DFT results

formula	case	functional	ground-state Bader charge of Zr [e]	Bader charge on core-ionised Zr, counting the hole's positive charge [e]	highest minus lowest initial-state Zr 3d5/2 core-level shift (CLS) among like atoms [eV]
pristine monoclinic ZrO$_2$(-111)	surface Zr atom (bonded to 6 O, and to O of the adsorbate; 1.3 Å below the adsorbate-free surface's top heavy atom; one of 3 alike) beside intact adsorbed Si(OEt)4, coverage 0.75 per nm²	r²SCAN on r²SCAN+rVV10 geometries	2.66	2.71	0.38